Within r2SCAN, NiAuIn$_{4}$ [P4/mmm] is found to have a density of states within about 0.2 eV of the Fermi energy of 0.362 states/eV per atom, a free-carrier plasma energy averaged over all directions of 7.119 eV, a ħω_p,ab of 7.328 eV, a bare c-axis plasma frequency ω$_{p}$,c of 6.680 eV, a ρ × λ (directional average) of 10.85 10⁻¹⁶ Ω m² and an in-plane ρλ product of 10.32 10⁻¹⁶ Ω m².